W50Si20N30 (amorphous), ISPIN = 1, neighbour if dij < ri + rj + 0.45 Å (covalent radii) / r2SCAN meta-GGA (remark: a learned potential made the glass) / mean N-Si distance 1.80 Å / mean Si-Si distance 2.51 Å / mean N-W distance 2.11 Å / mean Si-W distance 2.68 Å / mean W-W distance 3.03 Å